DFT results

crystal	case	functional	remark	IS energy vs. isolated neutral passivated site + H2O(g) [eV]
•C≡Si_3 centre near the polar-face 4H-SiC/SiO2 interface	0.8 Å into the 4H-SiC from interface 2, the C face, (000-1), of 4H-SiC against SiO2, total charge 0, reaction: C-F + H2O → C-OH + HF	HISS	one path at one site in one model; the reactants have a lower arrangement; not checked against measurements	-0.02
SiO2 on Si0.75Ge0.25(001) strained to Si	Si dangling bond (backed by two Si and one Ge, a centre of the Pb family) near the interface, 0.9 Å into the Si0.75Ge0.25 from interface 1, total charge 0, reaction: Si-H + H2O → Si-OH + H2	r²SCAN	one path at one site in one model; an end point may not be fully relaxed; the reactants have a lower arrangement; not checked against measurements	-0.01